Compound  Symmetry  Case  Functional  Ionization potential [eV]
Sb$_{2}$SSeI$_{2}$  Pmc2$_{1}$  ultrathin sheet, thickness of 2 layers  PBE+D3(BJ)  6.02